PBE+D3(BJ) gives cubic SnP (+4.5% uniaxial strain along [001]) a wavenumber of the lowest-lying optical phonon at the Brillouin zone centre (negative if imaginary) of -108.5 cm-1.

DFT-PBE predicts that trigonal AlYScN3 (space group P3m1) has a wavenumber of the lowest-lying optical phonon at the Brillouin zone centre (negative if imaginary) of 139.4 cm-1, a mean electronic dielectric constant ε_∞ of 9.348 and a directionally averaged long-wavelength refractive index of 3.058.

DFT-PBE gives cubic NaKO (space group F-43m) a wavenumber of the lowest-lying optical phonon at the Brillouin zone centre (negative if imaginary) of 159.0 cm-1, a mean electronic dielectric constant ε_∞ of 3.284, a directionally averaged long-wavelength refractive index of 1.812 and a double refraction (n_e − n_o) of 0.000.

DFT-PBEsol predicts that LiCaSn (space group P-6m2) has a wavenumber of the lowest-lying optical phonon at the Brillouin zone centre (negative if imaginary) of 66.41 cm-1.

PET-OMat-S (machine-learned potential) predicts that monoclinic Al2Ga3N2Sb3 (space group Cm) has a wavenumber of the lowest-lying optical phonon at the Brillouin zone centre (negative if imaginary) of 48.22 cm-1.

PET-OMat-S (machine-learned potential) predicts that monoclinic ordered Sc0.5Al0.25Ga0.25N (space group Cm) has a wavenumber of the lowest-lying optical phonon at the Brillouin zone centre (negative if imaginary) of 108.9 cm-1.

DFT-PBE gives rhombohedral ordered Sr0.5Ca0.5S0.5Te0.5 (space group R3m) a wavenumber of the lowest-lying optical phonon at the Brillouin zone centre (negative if imaginary) of 99.47 cm-1.

SevenNet-l3i5 (machine-learned potential) predicts that trigonal ZrNb2Sr3O9 (space group P-3m1) has a wavenumber of the lowest-lying optical phonon at the Brillouin zone centre (negative if imaginary) of -64.02 cm-1.

PET-MAD-S 1.6 (machine-learned potential) gives Pb2SSe (space group R-3m) (-1.5% biaxial strain in the (0001) plane) a wavenumber of the lowest-lying optical phonon at the Brillouin zone centre (negative if imaginary) of 47.17 cm-1.

PET-OMat-S (machine-learned potential) predicts that monoclinic Fe3Mn (space group P2/m) has a wavenumber of the lowest-lying optical phonon at the Brillouin zone centre (negative if imaginary) of 158.3 cm-1.

MACE-MPA-0 (machine-learned potential) predicts that tetragonal ZrO2 (space group P4_2/nmc) (-2.4% uniaxial strain along [001]) has a wavenumber of the lowest-lying optical phonon at the Brillouin zone centre (negative if imaginary) of 44.40 cm-1.

SevenNet-l3i5 (machine-learned potential) gives rhombohedral InBN2 (space group R3m) a wavenumber of the lowest-lying optical phonon at the Brillouin zone centre (negative if imaginary) of 184.6 cm-1.